Computed values

β-Ga2O3 (C2/m), Al on Ga's site next to interstitial O, charge +1, spin 1/2, on the Ga site with 6 O at a mean 2.00 Å, about C1 symmetry, nucleus: Ga with 4 O at 1.79 to 2.06 Å, 2.41 Å from the atom with the most spin / HSE06 (remark: the isotropic part lacks core polarization) / ⁶⁹Ga A-tensor eigenvalue of least magnitude: -4.82 MHz / intermediate-magnitude principal value of the ⁶⁹Ga hyperfine tensor: -7.81 MHz / ⁶⁹Ga A-tensor eigenvalue of largest magnitude: -8.58 MHz
hexagonal GaN, Si_N center, charge 0, spin 1/2, about C1 symmetry, nucleus: Ga with 3 N at 1.93 to 1.96 Å and 1 Si at 2.23 Å, 2.23 Å from the atom with the most spin / HSE06 (remark: the isotropic part lacks core polarization) / ⁶⁹Ga A-tensor eigenvalue of least magnitude: 19.6 MHz / intermediate-magnitude principal value of the ⁶⁹Ga hyperfine tensor: 20.2 MHz / ⁶⁹Ga A-tensor eigenvalue of largest magnitude: 67.7 MHz